Simulation summary

[r²SCAN shifted to the HSE06 gap] lithium orthothiogermanate [#62]: onset of direct absorption at 1 per μm = 3.93 eV, calculated onset above band gap = 0.29 eV, onset of direct absorption at 10 per μm = 4.62 eV, direct absorption at 589 nm = 0.00 per μm, efficiency of an ideal solar cell 0.5 μm thick by direct absorption = 0.1 %
[r2SCAN] Cu1 In1 Pd6 [#123] (remark: metallic, and in good metals electrons carry most of the heat): bulk over shear modulus = 4.12, longitudinal sound speed = 4.46 km/s, transverse sound speed = 1.91 km/s, mean sound speed = 2.16 km/s, Debye temperature = 260 K, minimum lattice thermal conductivity = 0.76 W/(m K)
[r2SCAN] C1 Cr1 Ga1 Y2 [#123]: net magnetic moment = 0.00 μB per atom
[r2SCAN] Pt1 Sr1 Zn1 [#129]: states at the Fermi level = 0.23 per eV per atom